GaPb2Sn2 in P2/c / DFT-PBEsol / density of electronic states g(E) within roughly 0.2 eV on either side of the Fermi level: 0.460 states/eV per atom
olivine-type LiMnAsO4 / DFT-PBE (remark: not the ground state; doubtful) / nearest-neighbor distance averaged over all atoms: 1.844 Å
InAl6P7 in Cm, neutral V(Al) defect (site 3 of 6), 42-atom cell, chemical potentials of the pure elements / DFT (LDA) (remark: doubtful: it includes the strain energy of another functional's geometry) / E_f: 5.35 eV
ZnSnO3 in R32, Bi substituting for Sn, 1 in 8 / PET-OMat-S+D3(BJ) (machine-learned potential) / energy of substitution: 2.50 eV